| Formula | System | Functional | Remark | Nuclear quadrupole coupling constant C_Q of ¹⁷O [MHz] |
|---|---|---|---|---|
| amorphous InGaZnO4 (cooled at 3 K/ps) | O atom (bonded to 2 In, 1 Ga and 1 Zn at 1.91 to 2.20 Å), defect-free, quenched sample 1 | r²SCAN with semicore states | such values missed their lab check; a learned potential made the glass | 3.79 |